Computed values

Crystal	Space group	Case	Functional	Remark	Result
Ti3SeS2	Cm	-	PBE	-	N(E) within ~0.4 eV of EF 0.332 states/eV per atom
monoclinic Ti2SiGe	P2/m	neutral Si vacancy, +1.5% biaxial strain in the (001) plane of the ordered structure, 24-atom supercell	PBEsol	-	N(E) within ~0.4 eV of EF 0.728 states/eV per atom
Ru2IrCuAl4	Pmmm	-	PBE	-	N(E) within ~0.4 eV of EF 0.293 states/eV per atom
cubic palladium diselenide	-	Co-for-Pd substitution, 12.5% Co-doped	PBE	-	N(E) within ~0.4 eV of EF 0.589 states/eV per atom
Ru3Ir	P-3m1	-	TPSS	-	N(E) within ~0.4 eV of EF 0.863 states/eV per atom
cubic columbium	Im-3m	-	WC	-	N(E) within ~0.4 eV of EF 1.356 states/eV per atom
hexagonal TiTaSi2	P-6m2	Zr-for-Ti substitution, 25% Zr-doped	PBEsol	-	N(E) within ~0.4 eV of EF 0.516 states/eV per atom
rhombohedral TiCrCN	R3m	-	r2SCAN	not the ground state	N(E) within ~0.4 eV of EF 0.338 states/eV per atom; spin polarization near the Fermi level 37.95 %; largest local spin magnetic moment μ_spin 2.555 μ_B
alpha′-Ag3In	Pm-3m	neutral In antisite on the Ag site, cell size N_atoms = 32	r2SCAN	doubtful	N(E) within ~0.4 eV of EF 0.301 states/eV per atom
tetragonal TiZrN2	P4/mmm	neutral Ti vacancy, cell size N_atoms = 32	r²SCAN+rVV10	-	N(E) within ~0.4 eV of EF 0.399 states/eV per atom
trigonal NbWS3Te	P3m1	-	vdW-DF-cx	doubtful	N(E) within ~0.4 eV of EF 0.475 states/eV per atom
rhombohedral AlBSb2	R3m	-	rSCAN	-	N(E) within ~0.4 eV of EF 0.046 states/eV per atom
trigonal NbWMo2S8	P3m1	neutral S vacancy (site 5 of 8), cell size N_atoms = 36	GFN1-xTB (tight binding)	-	N(E) within ~0.4 eV of EF 0.300 states/eV per atom
trigonal Mn2P2As3Br3	P31m	-	PBE	-	N(E) within ~0.4 eV of EF 0.233 states/eV per atom; spin polarization near the Fermi level 24.55 %; largest local spin magnetic moment μ_spin 3.911 μ_B
Pd2Si	Fm-3m	-	PBE	doubtful: the average over energy may be far from the value at the Fermi level itself, and can even change the other way	N(E) within ~0.4 eV of EF 0.453 states/eV per atom
rhombohedral TiHfCN	R3m	neutral N vacancy, cell size N_atoms = 28	optB88-vdW	-	N(E) within ~0.4 eV of EF 0.276 states/eV per atom